First-principles data

PBEsol, quasi-harmonic to first order predicts that NaMgHgBi (F-43m) has a mean linear thermal expansion at 300 K by PBEsol of 27.7 10⁻⁶/K, a mean Grüneisen parameter at 300 K by PBEsol of 1.85 and a thermal pressure coefficient at 300 K by PBEsol of 3.05 MPa/K.